1. single S atom interacting with a perfect free-standing graphene monolayer: HSE06-D3(BJ) on r2SCAN+rVV10 geometries (remark: r2SCAN+rVV10 missed the one such barrier measured; bonds of the sheet break open; partly strain, at r2SCAN+rVV10's lattice constant) energy at the permeation saddle point (free-atom limit taken as zero) 9.32 eV